We ran r2SCAN+rVV10 on monoclinic ZrSeS₂ (#11) (temp. 600 K) and found that its lattice thermal conductivity within one 100 nm grain (a) is 3.0 W/(m K), its lattice thermal conductivity within one 100 nm grain (b) is 7.1 W/(m K) and its lattice thermal conductivity within one 100 nm grain (c) is 0.51 W/(m K).